First-principles data

clean W(110), ordered monolayer of the thiol C6H6S (R-SH → RS* + ½ H2, R = phenyl), molecular coverage 4.72 nm⁻², 2 per periodic cell; rev-vdW-DF2 (remark: this kind of calculation missed its lab check; such changes were mostly too negative); work-function modification Δϕ due to the coating -2.03 eV
SiF₂ adsorbed at the bare (1̄11) face of monoclinic HfO₂, 0.76 intact molecules per nm²; RPBE-D3//r2SCAN+rVV10 (remark: not checked against measurements; a bond of the surface opens); adsorption energy (negative if bound) 0.21 eV
aqueous half-reaction [Mn(OH)(H2O)5]²⁺ + H⁺ + e⁻ ⇌ [Mn(H2O)6]²⁺; ωB97M-V/C-PCM//B3LYP-D4 with no outer waters (remark: the same calculation in ωB97M-V/SMD missed its lab check); standard-state reduction potential referenced to SHE 1.93 V
lone Ir atom on substrate-free pristine single-layer graphene; RPBE on r2SCAN+rVV10 geometries (remark: the same calculation in r2SCAN+rVV10 missed its lab check); binding energy at the most stable site, relative to the free atom (positive = bound) 0.65 eV; penetration transition-state energy vs. free atom 5.83 eV
decomposition of adsorbed CF₃CO to adsorbed CF₃ and CO over the rhodium (111) surface with 4.0 preadsorbed CO per square nanometer, A = 1.01 nm²; harmonic transition-state theory on rev-vdW-DF2 (remark: this method missed its lab check on clean surfaces' barriers); log10 of the forward rate coefficient in s⁻¹ at 200 °C -1.1; log10 of the forward rate coefficient in s⁻¹ at 300 °C 1.4; log10 of the forward rate coefficient in s⁻¹ at 400 °C 3.2; log10 kb (s⁻¹ per site, unit coverages) at 300 °C -6.5
H interstitial in an amorphous In-Ga mixed oxide (In:Ga = 3:1 by moles of metal), mean over samples; HSE06 (relaxed in HSE06) + transition-state theory with r2SCAN prefactors (remark: a learned potential made the glass; the activation energy is too high, to judge by measurements); effective activation energy of defect diffusion, charge state +1, 100 to 400 °C 1.21 eV
GaH⁻ + Cl dissociation channel of electron attachment to an isolated GaHCl molecule; PBE0-D3(BJ)//ωB97X-D3(BJ) (remark: not checked against measurements); thermochemical threshold at 0 K 2.81 eV
amorphous multicomponent oxide with In, Ga and Zn cations in a mole ratio of 1:4:1, Ga atom (bonded to 5 O; 3.67 Å from the defect) at an O vacancy holding two H (charge 0; as two H on metals; the missing O was bonded to 1 In and 2 Ga; nearest metals Ga at 2.1 Å, Ga at 2.4 Å, In at 2.5 Å, Ga at 2.9 Å and Ga at 3.3 Å); HSE06 on r2SCAN geometries (remark: such values missed their lab check; a learned potential made the glass); NQCC C_Q for Ga-71 -13.2 MHz
phosphorus at the coincidence-lattice interface between Rh(111) and the N-terminated (0001̄) face of wurtzite-structure AlN, substituting on the most open Rh site, one solute atom per 0.75 nm², matched at 4:3 surface cells, rotated by 30°, AlN strained by -0.1% and -0.1%; r²SCAN (remark: not checked against measurements; an idealized interface, with no sites tried inside the AlN); E_seg relative to a substitutional site in bulk Rh (negative if bound) -1.67 eV
bare amorphous InGaZnO4; r2SCAN+rVV10 (remark: one small patch, and a learned potential made the glass; a thin slab's edges, which may be those of its other face); EV relative to E_vac -7.22 eV; conduction band minimum relative to the vacuum level -5.28 eV
the gas-phase reaction Si(vinyl)4 → SiH(vinyl)3 + C2H2; transition-state theory on r2SCAN-D4//PBE0-D3(BJ) (remark: not checked against measurements); log10(k∞/s⁻¹) at 200 °C -27.0; log10(k∞/s⁻¹) at 300 °C -19.9; log10(k∞/s⁻¹) at 400 °C -14.9
[Hf(OH)₄(H₂O)₂] (solvent: water), octahedral structure, 2S + 1 = 1; ωB97M-V/SMD//B3LYP-D4 with 12 explicit outer waters; mean net charge of the outer water shell from IAO population analysis 0.05 e
CHC(CF3)O adsorbed on Ir(211); rev-vdW-DF2 (remark: this method missed its lab check); energy of formation from CH₄(g), H₂O(g), HF(g) and H₂(g) 4.09 eV
substrate-free Hf₀.₅Zr₀.₅O₂ film with a thickness of 6 cation layers, cut parallel to the (100) plane of the polar Pca21 crystal, polarized along c, alternating planes of hafnium and zirconium, 2 oxygen per 26 Å² of each face exchanged one-to-one for NH; r2SCAN+rVV10 (remark: not checked against measurements); surface energy σ (mean of both faces, relative to the crystal and free NH3 and H2O at 0 K) 3.24 J m-2; energy with respect to the bulk monoclinic (P21/c) phase and isolated NH₃ and H₂O molecules at 0 K 897.2 meV per cation; bulk energy difference ΔE, parent phase minus monoclinic (P21/c) phase 38.7 meV per cation; ΔE per O → NH substitution vs. the bare slab (NH₃ in, H₂O out, negative if favorable) 1.084 eV
MgO in Fm-3m, in tension along [100], other stresses relaxed; PBEsol (remark: past the first instability in r2SCAN); tensile stress (true) at 12.5% extension 15.2 GPa; tensile stress (true) at 15% extension 15.8 GPa; tensile stress (true) at 17.5% extension 16.0 GPa; tensile stress (true) at 20% extension 16.0 GPa; tensile stress (true) at 22.5% extension 15.7 GPa
a-In-Ga-O with an In:Ga atomic ratio of 2:1; DD-RSH-CAM (Thomas-Fermi range) (remark: a learned potential made the glass; this method's gaps are too wide, to judge by measurements; larger cells give narrower gaps); calculated band gap including tail states 3.93 eV